Relaxed structures from a DFT study of interstitial C near the interface of SiO2 on the polar faces of 4H-SiC (model 3)

They can include metastable forms and reference structures, such as a clean host or a free molecule. Learned potentials proposed many of the starting structures, and made any amorphous part.

A periodic cell (C92H8O62Si119), relaxed in r2SCAN:
281
Lattice="11.0972 0 0 -0.4268 11.089 0 -0.2774 0.1456 26.3739" pbc="T T T"
C 4.125 4.497 0.598
C 3.276 7.483 0.574
C 0.041 0.051 0.733
C 8.034 0.788 0.662
C 5.031 1.525 0.686
C 1.962 2.183 0.738
C 10.132 3.011 0.714
C 7.134 3.764 0.664
C 1.157 5.22 0.73
C 6.315 6.708 0.745
C 5.51 9.645 0.663
C 9.3 5.965 0.777
C 0.335 8.171 0.776
C 8.512 8.983 0.809
C 2.417 10.408 0.826
Si 3.719 2.751 1.223
Si 9.775 1.262 1.26
Si 6.739 2.027 1.298
Si 0.729 3.496 1.32
Si 8.85 4.24 1.306
Si 5.851 4.981 1.293
Si 2.868 5.739 1.254
Si 8.032 7.202 1.328
Si 5.015 7.94 1.285
Si 4.191 10.883 1.268
Si -0.102 6.454 1.353
Si 2.032 8.656 1.359
Si 10.233 9.444 1.393
Si 7.176 10.183 1.357
Si 1.628 0.542 1.605
C 9.735 1.272 3.187
C 6.731 2.018 3.187
C 3.727 2.757 3.153
C 0.752 3.495 3.215
C 8.859 4.233 3.201
C 5.864 4.977 3.183
C 2.889 5.727 3.166
C -0.093 6.456 3.237
C 8.021 7.213 3.215
C 5.014 7.937 3.184
C 2.045 8.662 3.247
C 7.17 10.16 3.229
C 4.174 10.885 3.185
C 10.182 9.422 3.27
C 1.62 0.539 3.396
Si 6.306 0.294 3.836
Si 8.445 2.506 3.824
Si 5.442 3.253 3.808
Si 2.464 3.997 3.815
Si 10.57 4.732 3.846
Si 7.582 5.471 3.824
Si 4.589 6.212 3.819
Si 6.729 8.428 3.835
Si 3.748 9.165 3.847
Si 3.349 1.044 3.872
Si 0.317 1.789 3.892
Si 1.615 6.94 3.858
Si 9.731 7.692 3.866
Si 0.773 9.882 3.932
Si 8.885 10.649 3.86
C 6.309 0.289 5.731
C 8.445 2.507 5.724
C 5.45 3.251 5.709
C 2.47 3.994 5.72
C 10.58 4.733 5.741
C 7.586 5.47 5.722
C 4.595 6.211 5.718
C 6.73 8.422 5.731
C 3.749 9.167 5.744
C 3.338 1.039 5.76
C 0.329 1.782 5.773
C 1.619 6.944 5.752
C 9.727 7.689 5.758
C 0.769 9.895 5.806
C 8.877 10.642 5.753
Si 6.732 2.017 6.34
Si 8.872 4.238 6.347
Si 5.874 4.979 6.34
Si 1.62 0.547 6.393
Si 9.721 1.279 6.373
Si 3.75 2.768 6.359
Si 0.766 3.508 6.373
Si 2.896 5.715 6.365
Si -0.088 6.457 6.378
Si 8.016 7.194 6.359
Si 5.023 7.93 6.362
Si 2.051 8.663 6.398
Si 10.151 9.409 6.401
Si 7.165 10.142 6.361
Si 4.181 10.888 6.373
C 9.727 1.273 8.249
C 6.731 2.011 8.224
C 3.745 2.765 8.242
C 8.881 4.242 8.231
C 5.874 4.979 8.229
C 8.023 7.196 8.245
C 1.617 0.547 8.287
C 0.772 3.506 8.263
C 2.894 5.716 8.257
C -0.082 6.464 8.268
C 5.022 7.926 8.253
C 2.048 8.666 8.287
C 10.155 9.411 8.293
C 7.168 10.133 8.251
C 4.174 10.883 8.257
Si 7.166 3.745 8.829
Si 11.001 0.05 8.92
Si 8.019 0.774 8.855
Si 5.014 1.528 8.865
Si 2.051 2.275 8.91
Si 10.157 2.998 8.866
Si 4.164 4.482 8.881
Si 1.192 5.231 8.904
Si 9.307 5.973 8.878
Si 6.319 6.705 8.866
Si 3.32 7.43 8.915
Si 0.342 8.185 8.931
Si 8.454 8.907 8.915
Si 5.457 9.649 8.881
Si 2.469 10.394 8.908
C 8.014 0.763 10.728
C 10.159 2.989 10.745
C 7.171 3.746 10.694
C 6.329 6.708 10.747
C 5.005 1.526 10.751
C 2.056 2.281 10.819
C 4.157 4.481 10.776
C 1.188 5.233 10.805
C 9.323 5.979 10.768
C 3.316 7.424 10.828
C 0.352 8.194 10.843
C 8.467 8.897 10.833
C 5.457 9.642 10.769
C 2.465 10.396 10.802
C -0.528 11.146 10.831
Si 6.732 2.013 11.28
Si 8.888 4.24 11.307
Si 5.885 4.977 11.306
Si 1.619 0.552 11.432
Si 9.679 1.287 11.414
Si 0.751 3.508 11.405
Si 8.029 7.157 11.448
Si 5.039 7.912 11.397
Si 7.169 10.133 11.389
Si 4.18 10.881 11.387
Si 3.771 2.771 11.462
Si 2.884 5.694 11.471
Si -0.076 6.469 11.454
Si 2.059 8.685 11.477
Si 10.173 9.422 11.496
C 6.728 1.991 13.091
C 8.913 4.251 13.13
C 5.869 4.982 13.123
C 1.623 0.585 13.316
C 9.631 1.305 13.336
C 0.721 3.514 13.287
C 5.044 7.88 13.279
C 7.159 10.114 13.269
C 4.199 10.872 13.271
C 3.804 2.777 13.443
C 2.878 5.671 13.436
C -0.052 6.475 13.371
C 8.027 7.118 13.397
C 2.089 8.707 13.404
C 10.2 9.436 13.435
Si 6.333 0.327 13.768
Si 0.256 1.791 13.835
Si 3.377 1.021 13.919
Si 8.294 2.65 13.856
Si 5.659 3.294 13.889
Si 10.523 4.752 13.882
Si 7.546 5.261 13.889
Si 4.646 6.132 13.867
Si 6.744 8.375 13.88
Si 2.399 3.908 14.04
Si 1.656 6.988 14.026
Si 9.739 7.677 14.012
Si 3.845 9.148 13.952
Si 8.84 10.642 13.956
Si 0.834 9.982 14.054
C 7.173 3.723 15.11
O 6.402 0.557 15.383
O 0.089 1.856 15.449
O 3.446 0.862 15.545
O 10.213 4.82 15.513
O 4.883 5.925 15.479
H 9.742 7.651 15.493
O 6.68 8.41 15.521
O 4.139 9.105 15.596
O 2.053 3.626 15.672
O 1.755 7.189 15.662
O 1.079 10.227 15.69
C 8.571 10.549 15.909
H 7.175 3.713 16.195
Si 1.016 2.636 16.518
Si 5.446 8.765 16.529
Si 2.425 0.162 16.59
Si 6.884 11.146 16.614
O 9.407 10.086 16.66
Si 10.506 4.871 17.102
Si 4.696 6.019 17.073
Si 1.848 6.752 17.218
O 1.707 1.433 17.33
O 6.005 10.016 17.398
O 7.617 1.34 17.532
O 0.002 3.417 17.508
O 3.154 5.85 17.462
O 0.574 5.869 17.502
O 5.183 7.509 17.51
O 5.481 4.836 17.825
O 2.746 10.541 17.822
O 9.312 5.47 18.024
O 1.824 7.848 18.406
Si 7.481 1.739 19.069
O 6.998 3.27 19.226
Si 5.653 4.165 19.287
Si 9.616 6.248 19.446
O 10.504 7.624 19.434
Si 2.577 10.535 19.433
O 4.409 3.216 19.701
Si 0.903 8.217 19.705
O 6.419 0.736 19.782
O 8.915 1.589 19.804
O 1.146 9.831 19.817
O 3.814 9.614 19.946
O 8.159 6.637 20.014
O 3.069 0.935 20.089
O 10.415 5.146 20.351
O 5.847 5.349 20.364
O 5.945 7.987 20.52
Si 3.801 2.191 20.814
Si 6.752 6.616 20.798
Si 4.77 8.96 21.069
O 1.37 7.634 21.157
Si 6.212 0.639 21.399
Si 9.013 1.684 21.411
O 4.973 1.6 21.774
O 2.826 3.024 21.786
O 9.381 3.183 21.84
Si 10.321 4.49 21.825
O 5.497 10.199 21.84
O 10.106 0.658 21.998
O 7.574 1.237 22.041
O 3.842 8.07 22.038
O 2.754 5.676 22.093
Si 2.467 7.261 22.287
O 7.076 6.436 22.379
O 0.639 4.152 22.503
Si 2.243 4.248 22.655
O 9.596 5.582 22.744
O 8.744 9.633 23.25
Si 8.226 6.018 23.425
Si 9.504 11.054 23.44
O 2.02 7.596 23.849
O -0.119 11.021 24.099
O 2.682 4.194 24.229
O 8.665 7.28 24.317
Si 8.061 8.745 24.419
O 9.039 0.827 24.467
O 7.739 4.925 24.481
O 6.455 8.625 24.515
O 5.263 4.108 24.602
O 7.158 2.435 24.657
O 4.083 6.401 24.746
O 3.964 9.111 24.672
O 5.96 11.112 24.661
Si 3.174 7.729 25.037
Si 3.912 4.82 25.106
Si 7.599 0.994 25.185
Si 6.749 3.876 25.186
Si 5.386 9.679 25.181
Si 0.828 0.389 25.55
O 1.369 1.963 25.691
O 8.546 9.445 25.785
O 1.75 10.544 25.774
H 4.761 1.654 25.961
H 9.888 3.179 25.989
H 0.828 5.359 26.005
H 6.056 6.85 26.024
H 9.059 6.124 26.062
H 0.058 8.328 26.052

A periodic cell (C92H8O62Si119), relaxed in r2SCAN:
281
Lattice="11.0972 0 0 -0.4268 11.089 0 -0.2774 0.1456 26.3739" pbc="T T T"
C 4.13 4.511 0.611
C 3.272 7.497 0.582
C 0.039 0.059 0.74
C 8.036 0.797 0.661
C 5.029 1.532 0.686
C 1.96 2.191 0.739
C 10.129 3.018 0.717
C 7.134 3.771 0.671
C 1.155 5.228 0.734
C 5.513 9.654 0.668
C 9.297 5.973 0.782
C 6.313 6.716 0.752
C 0.332 8.179 0.78
C 8.51 8.99 0.807
C 2.416 10.417 0.835
Si 3.716 2.76 1.222
Si 9.773 1.269 1.264
Si 6.737 2.033 1.297
Si 0.726 3.504 1.321
Si 8.848 4.247 1.31
Si 5.852 4.989 1.303
Si 2.864 5.75 1.258
Si 8.029 7.21 1.331
Si 5.012 7.949 1.289
Si 4.19 10.89 1.27
Si -0.106 6.461 1.355
Si 2.026 8.665 1.365
Si 10.228 9.452 1.394
Si 7.176 10.192 1.357
Si 1.625 0.551 1.61
C 9.725 1.278 3.19
C 6.722 2.023 3.188
C 3.718 2.763 3.154
C 0.742 3.499 3.217
C 8.85 4.237 3.204
C 5.856 4.982 3.189
C 2.879 5.733 3.17
C -0.103 6.46 3.24
C 8.012 7.218 3.218
C 5.005 7.943 3.187
C 7.161 10.165 3.23
C 4.164 10.89 3.187
C 2.033 8.667 3.252
C 10.171 9.427 3.272
C 1.609 0.545 3.4
Si 6.295 0.299 3.836
Si 8.433 2.509 3.826
Si 5.431 3.255 3.809
Si 2.452 4.001 3.816
Si 10.559 4.735 3.848
Si 7.572 5.475 3.827
Si 4.578 6.216 3.821
Si 6.718 8.434 3.836
Si 3.737 9.17 3.848
Si 3.339 1.049 3.874
Si 0.305 1.794 3.895
Si 1.604 6.944 3.861
Si 9.72 7.696 3.867
Si 0.761 9.887 3.933
Si 8.874 10.654 3.861
C 6.29 0.291 5.73
C 8.426 2.507 5.726
C 5.432 3.25 5.712
C 2.452 3.995 5.723
C 10.562 4.733 5.744
C 7.569 5.47 5.723
C 4.577 6.212 5.719
C 6.712 8.425 5.73
C 3.73 9.17 5.745
C 3.319 1.041 5.761
C 0.309 1.783 5.776
C 1.601 6.946 5.754
C 9.71 7.691 5.758
C 0.75 9.898 5.806
C 8.858 10.644 5.754
Si 6.713 2.017 6.344
Si 8.853 4.237 6.349
Si 5.856 4.978 6.339
Si 1.6 0.549 6.395
Si 9.701 1.281 6.375
Si 3.73 2.768 6.361
Si 0.747 3.508 6.377
Si 2.876 5.715 6.364
Si -0.107 6.458 6.377
Si 7.997 7.194 6.355
Si 5.005 7.933 6.359
Si 2.031 8.666 6.396
Si 10.132 9.411 6.4
Si 7.144 10.147 6.36
Si 4.161 10.89 6.373
C 6.707 2.009 8.23
C 3.718 2.761 8.246
C 8.857 4.237 8.233
C 5.848 4.974 8.226
C 7.996 7.19 8.237
C 4.997 7.926 8.247
C 7.138 10.136 8.248
C 1.589 0.546 8.29
C 9.7 1.273 8.252
C 0.746 3.502 8.269
C 2.867 5.713 8.256
C -0.106 6.462 8.266
C 2.021 8.667 8.284
C 10.127 9.412 8.291
C 4.147 10.884 8.257
Si 7.14 3.742 8.832
Si 10.972 0.052 8.921
Si 7.996 0.774 8.865
Si 4.988 1.527 8.87
Si 2.024 2.272 8.918
Si 10.131 2.993 8.875
Si 4.138 4.477 8.879
Si 1.163 5.226 8.905
Si 9.282 5.968 8.872
Si 6.29 6.701 8.857
Si 3.293 7.429 8.903
Si 0.313 8.183 8.925
Si 8.418 8.904 8.898
Si 5.426 9.65 8.877
Si 2.441 10.395 8.907
C 7.99 0.761 10.746
C 7.14 3.741 10.697
C 6.29 6.7 10.736
C 4.975 1.522 10.758
C 2.021 2.272 10.834
C 10.128 2.98 10.759
C 4.124 4.473 10.771
C 1.154 5.224 10.807
C 9.295 5.969 10.759
C 3.28 7.421 10.806
C 0.311 8.194 10.839
C 8.413 8.887 10.799
C 5.416 9.641 10.765
C 2.433 10.396 10.803
C 10.532 11.143 10.832
Si 6.702 2.009 11.291
Si 8.856 4.234 11.31
Si 5.85 4.971 11.302
Si 1.581 0.542 11.44
Si 9.658 1.285 11.449
Si 0.714 3.499 11.424
Si 7.994 7.144 11.42
Si 4.998 7.907 11.382
Si 7.128 10.125 11.38
Si 4.146 10.881 11.396
Si 3.738 2.765 11.469
Si 2.854 5.693 11.45
Si -0.108 6.465 11.451
Si 2.029 8.678 11.456
Si 10.099 9.415 11.455
C 6.695 1.985 13.104
C 8.878 4.243 13.132
C 5.829 4.973 13.119
C 1.576 0.551 13.343
C 0.684 3.504 13.315
C 7.992 7.095 13.345
C 4.996 7.874 13.259
C 7.108 10.099 13.254
C 4.16 10.876 13.287
C 9.615 1.298 13.415
C 2.85 5.678 13.389
C -0.084 6.478 13.375
C 2.056 8.7 13.384
C 10.081 9.429 13.365
C 3.757 2.769 13.453
Si 6.298 0.32 13.782
Si 6.709 8.339 13.837
Si 3.325 1.005 13.945
Si 0.254 1.782 13.916
Si 8.258 2.649 13.879
Si 5.619 3.29 13.895
Si 10.48 4.758 13.889
Si 7.507 5.256 13.877
Si 4.606 6.129 13.856
Si 0.713 9.909 13.91
Si 2.375 3.948 14.014
Si 1.64 6.981 14.009
Si 9.677 7.673 13.982
Si 3.824 9.153 13.965
Si 8.747 10.639 13.986
C 7.134 3.727 15.114
O 6.438 0.526 15.399
O 10.135 4.864 15.513
O 4.8 5.907 15.47
H 9.658 7.685 15.462
O 6.663 8.221 15.461
O 3.394 0.853 15.565
O 0.319 1.825 15.554
O 1.864 7.199 15.631
O 4.188 9.127 15.601
O 0.472 9.762 15.592
O 8.44 10.624 15.623
O 2.051 3.825 15.655
H 7.137 3.725 16.199
Si 5.513 8.712 16.495
Si 7.099 11.053 16.459
Si 1.114 2.819 16.572
C 0.7 10.308 16.744
Si 2.543 0.474 16.896
Si 10.477 4.981 17.09
Si 4.672 6.001 17.072
Si 1.886 6.796 17.2
O 6.279 9.906 17.282
O 0.534 6.018 17.425
O 7.908 1.143 17.474
O 2.011 1.887 17.525
O 0.003 3.544 17.495
O 3.138 5.835 17.509
O 5.175 7.491 17.5
O 5.479 4.811 17.786
O 3.057 10.879 18.01
O 9.323 5.575 18.064
O 1.918 7.924 18.36
Si 7.631 1.641 18.965
O 7.078 3.16 18.973
Si 5.78 4.098 19.206
O -0.487 7.722 19.425
Si 9.71 6.359 19.468
Si 2.733 10.622 19.574
O 6.564 0.689 19.748
O 4.547 3.19 19.733
Si 1.017 8.302 19.674
O 9.043 1.584 19.759
O 1.298 9.898 19.847
O 3.938 9.636 20.017
O 8.288 6.778 20.089
O 3.141 0.966 20.326
O 6.103 5.258 20.278
O 10.51 5.251 20.362
O 5.971 7.907 20.546
Si 6.858 6.584 20.799
Si 3.959 2.231 20.91
O 1.491 7.676 21.115
Si 4.883 8.953 21.125
Si 6.369 0.625 21.371
Si 9.144 1.697 21.361
O 5.167 1.609 21.796
O 9.503 3.205 21.754
Si 10.418 4.528 21.803
O 5.676 10.185 21.841
O 3.036 3.101 21.89
O 10.206 0.67 22.003
O 7.716 1.25 22.006
O 2.845 5.732 22.114
O 3.924 8.126 22.117
Si 2.539 7.314 22.293
O 0.746 4.169 22.442
O 7.13 6.361 22.383
Si 2.335 4.307 22.677
O 9.673 5.551 22.787
O 8.738 9.659 23.246
Si 8.287 5.994 23.438
Si 9.52 11.069 23.437
O 2.04 7.629 23.844
O -0.115 10.999 24.119
O 2.687 4.261 24.271
O 8.69 7.292 24.296
Si 8.068 8.751 24.41
O 9.058 0.853 24.463
O 7.795 4.917 24.512
O 6.46 8.619 24.518
O 5.286 4.159 24.606
O 7.145 2.44 24.657
O 3.967 9.145 24.691
O 5.988 11.11 24.659
O 4.108 6.443 24.771
Si 3.178 7.76 25.046
Si 3.936 4.863 25.129
Si 7.614 1.005 25.181
Si 6.765 3.888 25.192
Si 5.402 9.686 25.187
Si 0.828 0.391 25.559
O 1.368 1.967 25.693
O 8.547 9.447 25.782
O 1.751 10.547 25.785
H 4.758 1.66 25.96
H 9.884 3.186 25.992
H 0.827 5.367 26.008
H 6.054 6.857 26.031
H 9.055 6.133 26.067
H 0.054 8.336 26.056

A periodic cell (C92H8O62Si119, charge +1, net moment 1 μB), relaxed in r2SCAN:
281
Lattice="11.0972 0 0 -0.4268 11.089 0 -0.2774 0.1456 26.3739" pbc="T T T"
C 4.133 4.517 0.61
C 3.275 7.503 0.584
C 0.042 0.064 0.737
C 8.038 0.802 0.658
C 5.032 1.538 0.683
C 1.963 2.196 0.736
C 10.132 3.024 0.714
C 7.136 3.776 0.668
C 1.158 5.234 0.732
C 6.316 6.721 0.75
C 5.517 9.659 0.666
C 9.299 5.978 0.779
C 0.335 8.184 0.778
C 8.513 8.995 0.805
C 2.419 10.422 0.832
Si 3.719 2.765 1.219
Si 9.776 1.275 1.26
Si 6.74 2.038 1.293
Si 0.729 3.509 1.317
Si 8.851 4.253 1.306
Si 5.856 4.995 1.3
Si 2.867 5.755 1.256
Si 8.032 7.216 1.327
Si 5.016 7.954 1.288
Si 4.192 10.896 1.266
Si -0.103 6.467 1.352
Si 2.028 8.671 1.364
Si 10.231 9.457 1.39
Si 7.179 10.197 1.355
Si 1.628 0.557 1.607
C 9.728 1.283 3.187
C 6.725 2.028 3.185
C 3.721 2.768 3.151
C 0.745 3.505 3.214
C 8.853 4.242 3.202
C 5.859 4.987 3.188
C 2.882 5.738 3.169
C -0.1 6.465 3.238
C 8.015 7.223 3.216
C 5.008 7.948 3.186
C 7.164 10.17 3.228
C 4.167 10.895 3.185
C 2.036 8.672 3.251
C 10.174 9.432 3.27
C 1.612 0.55 3.398
Si 6.298 0.304 3.831
Si 8.436 2.514 3.82
Si 5.434 3.26 3.805
Si 2.455 4.006 3.811
Si 10.562 4.74 3.843
Si 7.575 5.48 3.822
Si 4.581 6.221 3.817
Si 6.721 8.438 3.831
Si 3.74 9.175 3.844
Si 3.342 1.054 3.869
Si 0.308 1.799 3.89
Si 1.606 6.949 3.856
Si 9.723 7.701 3.862
Si 0.764 9.892 3.928
Si 8.877 10.659 3.856
C 6.293 0.296 5.728
C 8.428 2.512 5.724
C 5.435 3.255 5.71
C 2.455 3.999 5.721
C 10.565 4.738 5.742
C 7.572 5.474 5.722
C 4.58 6.217 5.718
C 6.715 8.429 5.729
C 3.734 9.175 5.743
C 3.322 1.046 5.759
C 0.312 1.788 5.774
C 1.604 6.95 5.752
C 9.713 7.695 5.756
C 0.753 9.902 5.804
C 8.861 10.649 5.752
Si 6.716 2.021 6.337
Si 8.856 4.242 6.343
Si 5.859 4.983 6.333
Si 8 7.198 6.349
Si 1.603 0.554 6.386
Si 9.704 1.286 6.367
Si 3.734 2.772 6.354
Si 0.75 3.513 6.37
Si 2.88 5.719 6.358
Si -0.104 6.462 6.37
Si 5.008 7.937 6.352
Si 2.034 8.67 6.389
Si 10.134 9.415 6.392
Si 7.147 10.151 6.353
Si 4.165 10.895 6.366
C 9.703 1.278 8.249
C 6.71 2.013 8.228
C 3.721 2.765 8.244
C 8.859 4.241 8.231
C 5.851 4.978 8.226
C 7.999 7.194 8.236
C 5 7.93 8.246
C 7.141 10.14 8.247
C 1.592 0.551 8.287
C 0.749 3.507 8.267
C 2.871 5.716 8.255
C -0.103 6.466 8.265
C 2.024 8.671 8.282
C 10.13 9.415 8.288
C 4.151 10.889 8.254
Si 7.143 3.747 8.826
Si 10.973 0.056 8.908
Si 7.998 0.779 8.856
Si 4.992 1.531 8.862
Si 2.027 2.278 8.905
Si 10.134 2.998 8.867
Si 4.141 4.481 8.873
Si 1.167 5.231 8.898
Si 9.285 5.972 8.864
Si 6.293 6.705 8.851
Si 3.297 7.432 8.895
Si 0.315 8.187 8.914
Si 8.42 8.908 8.89
Si 5.43 9.653 8.87
Si 2.446 10.398 8.894
C 7.992 0.765 10.742
C 7.143 3.745 10.695
C 6.293 6.703 10.736
C 4.978 1.526 10.756
C 2.024 2.279 10.829
C 10.131 2.985 10.756
C 4.127 4.476 10.774
C 1.157 5.228 10.808
C 9.297 5.973 10.756
C 3.285 7.422 10.807
C 0.314 8.198 10.838
C 8.416 8.891 10.8
C 5.42 9.644 10.763
C 2.437 10.399 10.796
C 10.533 11.147 10.826
Si 6.706 2.014 11.284
Si 8.858 4.238 11.304
Si 5.854 4.974 11.298
Si 1.583 0.547 11.408
Si 9.658 1.29 11.436
Si 0.716 3.504 11.416
Si 2.856 5.696 11.448
Si -0.106 6.467 11.441
Si 7.997 7.146 11.413
Si 5.004 7.91 11.376
Si 2.035 8.68 11.434
Si 10.101 9.42 11.441
Si 7.131 10.131 11.372
Si 4.151 10.884 11.383
Si 3.742 2.768 11.459
C 6.698 1.989 13.101
C 8.881 4.247 13.13
C 5.832 4.975 13.118
C 1.579 0.561 13.318
C 0.687 3.507 13.316
C 7.995 7.098 13.346
C 5.003 7.876 13.257
C 7.11 10.103 13.253
C 4.163 10.877 13.285
C 9.616 1.302 13.408
C 2.852 5.682 13.405
C -0.083 6.481 13.37
C 2.069 8.696 13.379
C 10.079 9.433 13.376
C 3.76 2.768 13.463
Si 6.304 0.327 13.776
Si 6.715 8.343 13.834
Si 0.724 9.913 13.847
Si 3.326 1.004 13.907
Si 0.252 1.785 13.896
Si 8.261 2.654 13.874
Si 5.628 3.294 13.895
Si 10.481 4.762 13.883
Si 7.51 5.258 13.876
Si 4.615 6.132 13.856
Si 2.377 3.947 14.014
Si 1.633 6.981 14.006
Si 9.678 7.668 13.976
Si 3.838 9.152 13.961
Si 8.741 10.649 13.98
C 7.14 3.729 15.115
O 6.432 0.527 15.398
O 3.341 0.788 15.549
O 0.341 1.782 15.54
O 10.148 4.87 15.512
O 4.821 5.917 15.469
H 9.682 7.696 15.461
O 6.672 8.232 15.459
O 1.801 7.253 15.64
O 4.187 9.129 15.606
O 8.45 10.635 15.627
O 2.054 3.8 15.664
C 0.586 9.831 15.774
H 7.145 3.728 16.2
Si 1.085 2.812 16.55
Si 5.522 8.712 16.494
Si 7.097 11.06 16.459
O 0.979 10.443 16.747
Si 2.696 0.566 16.966
Si 10.471 4.969 17.093
Si 4.691 6.006 17.071
Si 1.881 6.787 17.197
O 6.278 9.913 17.282
O 0.564 5.961 17.444
O 7.906 1.146 17.477
O 1.982 1.874 17.534
O -0.031 3.508 17.479
O 3.148 5.849 17.48
O 5.189 7.495 17.504
O 5.474 4.805 17.79
O 9.329 5.581 18.062
O 3.121 10.903 18.052
O 1.892 7.935 18.336
Si 7.627 1.638 18.973
O 7.079 3.159 18.975
Si 5.781 4.095 19.212
O -0.483 7.723 19.416
Si 9.711 6.354 19.476
Si 2.736 10.622 19.624
O 6.553 0.688 19.748
O 4.547 3.176 19.728
Si 1.022 8.295 19.679
O 9.042 1.568 19.757
O 1.271 9.915 19.758
O 8.288 6.775 20.086
O 3.906 9.612 20.06
O 3.122 0.973 20.342
O 6.099 5.258 20.279
O 10.524 5.255 20.362
O 5.974 7.906 20.538
Si 6.859 6.582 20.803
Si 3.959 2.239 20.927
O 1.515 7.731 21.12
Si 4.892 8.936 21.151
Si 6.369 0.622 21.377
Si 9.143 1.697 21.363
O 9.488 3.213 21.733
O 5.159 1.598 21.801
Si 10.414 4.526 21.805
O 5.677 10.182 21.841
O 3.036 3.113 21.891
O 10.207 0.675 22.003
O 7.713 1.254 22.002
O 2.802 5.736 22.105
O 3.945 8.097 22.138
Si 2.541 7.319 22.313
O 0.734 4.146 22.448
O 7.129 6.363 22.384
Si 2.32 4.309 22.688
O 9.671 5.56 22.776
O 8.74 9.665 23.243
Si 8.288 5.998 23.441
Si 9.523 11.074 23.441
O 2.035 7.644 23.851
O -0.11 11.005 24.115
O 2.686 4.268 24.274
O 8.693 7.298 24.292
Si 8.069 8.757 24.409
O 9.057 0.863 24.457
O 7.802 4.915 24.507
O 6.461 8.623 24.511
O 5.289 4.173 24.601
O 7.138 2.443 24.652
O 3.969 9.151 24.689
O 5.991 11.112 24.653
O 4.099 6.45 24.764
Si 3.938 4.871 25.131
Si 3.179 7.77 25.055
Si 7.614 1.011 25.18
Si 6.765 3.892 25.19
Si 5.405 9.691 25.186
Si 0.833 0.396 25.557
O 1.373 1.971 25.69
O 8.547 9.455 25.779
O 1.754 10.55 25.782
H 4.761 1.664 25.958
H 9.887 3.191 25.989
H 0.83 5.373 26.006
H 6.056 6.862 26.028
H 9.059 6.138 26.065
H 0.059 8.341 26.054
